{"compound": "CdTe:Sb (F-43m, N_Sb = 2.3×10²⁰ cm⁻³, 1.56% of Te sites)", "system": "periodically repeated neutral impurity, at the pure host's r2SCAN+rVV10 lattice constants, SOC not included", "method": "LAK on r2SCAN geometries", "remark": "not checked against measurements; its carriers are neither clearly free nor bound; the valence band edge is ill-defined", "ΔE on doping of the lowest split VBM level [eV]": -0.156, "spectral weight of the lowest VBM-derived level [%]": 30, "dopant-induced energy shift of the second-lowest-lying state split from the valence-band edge [eV]": 0.124, "spectral weight of the second-lowest VBM-derived level [%]": 69}
{"compound": "corundum-type gallium oxide", "system": "B incorporated on the Ga sublattice, charge state +4, off-center B, free-carrier scattering neglected, defect concentration 1×10²⁰ cm⁻³, directionally averaged", "method": "HSE06 (partly with r2SCAN force constants) + T-matrix and Boltzmann transport", "remark": "the same calculation in r2SCAN missed its lab check on dopants that give free carriers; the defect's scattering is probably a little low; rough, as an atom is too loosely held to be harmonic", "lattice thermal conductivity at 300 K with defect scattering from force-constant changes only [W m⁻¹ K⁻¹]": 8.34}